Computed values

Calculations on the reaction Ir(MeCp)(cod)* → Ir(cyclo[CCH2CH2CHCHCH2CH2CH])(MeCp)* + H* on Ir(111) precovered with 7.4 O per nm² (1.61 nm² cell, cod: 1,5-cyclooctadiene) with harmonic transition-state theory on rev-vdW-DF2 (remark: this method missed its lab check on clean surfaces' barriers; any barrier to entering the layer is left out; may be too fast, as any rise to the separated fragments isn't counted) yield a log10 of the reactive sticking coefficient at 300 °C, neglecting site blocking by the layer of -4.1.
With transition-state theory on r²SCAN+rVV10, we obtain for the reaction Si-N + H2S → Si-SH + H-N of one molecule with one Si-N bond in Si2N2O with an amorphous structure (one site chosen for a low TS energy: bond length 1.72 Å, Si under attack bound to 1 O and 3 N, departing N bound to 3 Si at 87° and 122° from the bond) (remark: not checked against measurements; a learned potential made the glass; rough, as the saddle's unstable mode wasn't resolved; the attacked bond doesn't fully break; no tunnelling or back reaction) a lg A at 25 °C (prefactor A in s⁻¹, incl. ZPVE contribution) of 12.5, a log10 of the first-order rate constant in s⁻¹ at 400 °C for a molecule adjacent to the bond of 6.0, a base-10 logarithm of the per-bond reaction rate in s⁻¹ under equilibrium with the gas phase (p = 1 bar, T = 400 °C) of -5.5, a lg A at 400 °C (prefactor A in s⁻¹, incl. ZPVE contribution) of 12.5, a log10 of the first-order rate constant in s⁻¹ at 900 °C for a molecule adjacent to the bond of 8.7 and a base-10 logarithm of the per-bond reaction rate in s⁻¹ under equilibrium with the gas phase (p = 1 bar, T = 900 °C) of -1.3.
With rev-vdW-DF2, we obtain for the reaction Si3H8* → SiH3SiH2* + SiH3* on Si-terminated tetragonal WSi2(112) precovered with 12.9 O per nm² (periodic surface cell of 1.24 square nanometres) (remark: this method missed its lab check on clean surfaces' barriers; the surface itself rearranges; it may split as it lands; the layer rearranges into a higher form than its reference, and a lower one may exist; may include a further rebuilding of the surface; a lower path may have been missed; no saddle, and the path may rise further) an E_a along the proposed path (from the adsorbed reactant) of 3.03 eV.
With HSE06 on r²SCAN geometries, we obtain for an O atom (bonded to 2 Ga and 1 Zn; 3.08 Å from the defect) at an O vacancy (charge 0; the missing O was bonded to 2 Ga and 1 Zn; nearest metals Ga at 1.7 Å, Ga at 1.7 Å, Zn at 2.8 Å, Ga at 3.2 Å and Ga at 3.3 Å) in amorphous In-Ga-Zn oxide (In:Ga:Zn = 1:3:2) (remark: such values missed their lab check; a learned potential made the glass) a ¹⁷O C_Q of 5.55 MHz.
With PBEsol ΔSCF on r²SCAN+rVV10 geometries, we obtain for a Cl atom (bonded to Si of the surface) of reacted TiCl4 (split into Cl3Ti (on Ge and Si) and Cl (on Si)) on clean p(2×2)-reconstructed Si0.5Ge0.5(100) surface with asymmetric dimers (adsorption density 0.82 nm⁻²) (remark: its lab check passed, but had no case like this; one random arrangement of the alloy; other products may be lower) a Cl 2p3/2 core-level binding energy (CLBE, from the surface's pre-adsorption vacuum level, aligned to one measured peak) of 203.59 eV.
Calculations on an In atom (bonded to 6 O; to 5 O without the defect; 3.85 Å from the defect) at interstitial H (charge -1; as H on metal; nearest metals Ga at 1.6 Å, In at 2.5 Å, In at 2.8 Å, In at 3.0 Å and Ga at 3.2 Å) in amorphous oxide of In and Ga in the atomic ratio 2:1 with r2SCAN meta-GGA (remark: not checked against measurements; a learned potential made the glass; usually not the lowest form at this charge; without the cell's charged background, about 0.2 eV higher per unit of positive charge; with the core hole its sign may differ) yield an initial-state In 1s core-level shift (CLS) from the mean In binding energy in the defect-free film of -0.17 eV and an In 1s binding energy shift in the initial-state approximation, relative to the same atom without the defect of -0.14 eV.
With transition-state theory on RPBE//r²SCAN+rVV10, we obtain for the etch step Cl2(g) → Cl (on a further Ge) + Cl (on a further Ge), with the surface's Ge-Ge and Ge-Ge parted, and Ge-H formed (the first reaction of Cl2 near the Ge-Ge back bond of (*Ge)2GeCl2; once the site has reacted with 1 HCl) on H-terminated Ge(111) (one H per surface Ge atom) (lateral cell size: 1.25 nm²) (remark: r2SCAN+rVV10 missed its lab check on barriers; a lower path may exist; another bond may react more easily) a decadic logarithm of the barrier-crossing frequency per vacant site in s⁻¹ from the gas at 1 Torr and 25 °C of -10.7, a decadic logarithm of the barrier-crossing frequency per vacant site in s⁻¹ from the gas at 1 Torr and 250 °C of -4.7 and a decadic logarithm of the barrier-crossing frequency per vacant site in s⁻¹ from the gas at 1 Torr and 600 °C of -1.4.
Calculations on an O atom (bonded to 2 In and 2 Ga; 3.75 Å from the defect) at an O vacancy holding one H (charge -1; as H on metal; the missing O was bonded to 1 In and 2 Ga; nearest metals In at 1.8 Å, Ga at 1.8 Å, Ga at 2.4 Å, Zn at 2.8 Å and In at 2.9 Å) in a-InGaZnO (In:Ga:Zn = 2:3:1) with r2SCAN meta-GGA (remark: not checked against measurements; a learned potential made the glass; metals trap two of the electrons, and in HSE06 such forms are almost never as stable as charge +1; without the cell's charged background, about 0.2 eV higher per unit of positive charge; with the core hole its sign may differ) yield an initial-state O 1s core-level shift (CLS) from the mean O binding energy in the defect-free film of 0.66 eV and an O 1s binding energy shift in the initial-state approximation, relative to the same atom without the defect of -0.10 eV.
Calculations on an O atom (neighbours Ga at 1.83 Å (which has 4 O), Ga at 1.87 Å (4 O), Ga at 2.18 Å (6 O); 2.01 Å from the defect) at an O vacancy (charge +2; the missing O was bonded to 2 Ga and 1 Zn; nearest metals Zn at 1.6 Å, Ga at 2.2 Å, Ga at 2.6 Å, Zn at 3.2 Å and Ga at 3.3 Å) in amorphous oxide of Ga and Zn in the atomic ratio 1:1 with HSE06 ΔSCF on r²SCAN geometries (remark: not checked against measurements; a learned potential made the glass; includes a lasting rearrangement of the glass; without the cell's charged background, about 0.2 eV higher per unit of positive charge) yield a XPS chemical shift ΔE_b of the O 1s level relative to its mean in the defect-free film of 0.40 eV.
With HSE06 hybrid DFT, we obtain for an iridium atom occupying an aluminum lattice site (IrAl) in corundum (Al2O3) (charge +1, spin 1/2, about C3 symmetry, nucleus: O with 3 Al at 1.88 to 2.07 Å and 1 Ir at 1.99 Å, 1.99 Å from the atom with the most spin, mean of 3 alike) an isotropic ¹⁷O hyperfine constant A_iso of -2.79 MHz, a ¹⁷O anisotropic hfi parameter (A∥ − a)/2 of -5.93 MHz, an oxygen-17 quadrupole coupling constant (QCC) of -4.21 MHz, an EFG asymmetry parameter η of 0.87, a net spin within the atom's Voronoi cell of 0.031 electrons and a p-projected spin magnetization within the atom's PAW sphere of 0.020 electrons.
With HSE06 ΔSCF on r²SCAN+rVV10 geometries, we obtain for a surface Zn atom (bonded to 3 O, and to O of the adsorbate; level with the adsorbate-free surface's top heavy atom; Zn-O 1.90 to 1.99 Å, Zn-adsorbate O 1.98 Å) beside reacted HCOOH (split into CHO2 (on Zn) and H (on O)) on bare w-ZnO(10-10) (adsorption density 0.75 nm⁻²) (remark: other products may be lower) a Zn 2p3/2 relative binding energy (substrate line set to zero) of 0.02 eV.
Calculations on a silicon atom occupying an aluminum lattice site (SiAl) in zinc blende AlSb (charge state -1, off-site Si (interstitial–vacancy-like), free-carrier scattering neglected, defect concentration 1×10²⁰ cm⁻³, 300 K, RTA) with PBEsol (partly with r²SCAN force constants) + T-matrix and Boltzmann transport (remark: the same calculation in r2SCAN missed its lab check on dopants that give free carriers; the defect's scattering is probably a little low; from a small supercell, whose images affect the defect strongly) yield a frequency below which phonons carry 50% of the heat of 0.80 THz and a phonon mean-free-path threshold below which 50% of heat conduction occurs of 620 nm.